Crystal  Space group  System  Method  Remark  Result
R8 germanium  R-3  (10-10) surface, d_slab = 3.6 Å, hydrogen termination  RPBE  -  calculated band gap 2.50 eV
Ga2AlAs3  P3m1  neutral Ga_As (next to 1 Al and 3 Ga), 54-atom supercell  optB86b-vdW  -  largest spin moment on one atom 0.000 μB
CrTiHfN3  I4mm  (1 1 0) surface, 8.6-Å-thick slab  PBEsol  -  work function 3.07 eV
PdAu2Cu3Sn6  R3  -  LDA  doubtful: it includes the strain energy of another functional's geometry  formation energy -0.19 eV per atom